CoMgSb (No. 216)
functional: RPA@r²SCAN
energy of formation: -0.18 eV per atom

B2CoLaRu (No. 119)
functional: r²SCAN+rVV10
energy of formation: -0.48 eV per atom

Ti7Ge (Pm-3)
functional: r²SCAN+SOC
energy of formation: -0.16 eV per atom

CsLiSe (P4/nmm)
functional: PBEsol
energy of formation: -1.21 eV per atom

AsIn7N2P4 (No. 160)
functional: SOGGA
remark: doubtful: it includes the strain energy of another functional's geometry
energy of formation: 0.03 eV per atom

NSc3 (No. 193)
functional: SevenNet-0 (machine-learned potential)
energy of formation: -0.99 eV per atom

Al2InMg2Rh (No. 12)
functional: r2SCAN
energy of formation: -0.34 eV per atom

Ga3Ru2Sr (No. 191)
functional: r2SCAN
energy of formation: -0.34 eV per atom

Al2Bi3Ga (No. 44)
functional: PBEsol
energy of formation: 0.09 eV per atom

Ca2GaSi (Amm2)
functional: optB88-vdW
energy of formation: -0.60 eV per atom

Cd6SeTe5 (No. 8)
functional: PBEsol
energy of formation: -0.40 eV per atom

AlAuSe2 (No. 122)
functional: PET-OMAD-S (machine-learned potential)
energy of formation: -0.42 eV per atom

AgInS2 (No. 156)
functional: r²SCAN+SOC
remark: doubtful: it includes the strain energy of another functional's geometry
energy of formation: -0.48 eV per atom

S3TeZn4 (No. 38)
functional: PBEsol
energy of formation: -0.66 eV per atom

Ba2BrInO3 (No. 129)
functional: HSE06
remark: doubtful: it includes the strain energy of another functional's geometry
energy of formation: -2.31 eV per atom

Sc2Al3N5 (Imm2)
functional: r²SCAN+rVV10
energy of formation: -1.68 eV per atom

Ge4Ni2Ru (No. 166)
functional: MACE-MPA-0 (machine-learned potential)
energy of formation: -0.17 eV per atom

SiGe (P-6m2)
functional: HSE06
remark: doubtful: it includes the strain energy of another functional's geometry
energy of formation: 0.03 eV per atom

Be2MgSe4Zn (No. 111)
functional: PET-OMat-S (machine-learned potential)
energy of formation: -0.84 eV per atom

Al3IrNiPt (No. 99)
functional: PBEsol
energy of formation: -0.85 eV per atom

Al4Cr3Cu4W (No. 107)
functional: PBEsol
energy of formation: -0.13 eV per atom

HfN3Zr2 (No. 71)
functional: HSE06
energy of formation: -1.83 eV per atom

Cd3ZnSTe3 (P3m1)
functional: LDA
remark: doubtful: it includes the strain energy of another functional's geometry
energy of formation: -0.38 eV per atom

MgO2S6Zn7 (No. 156)
functional: PBEsol
energy of formation: -1.03 eV per atom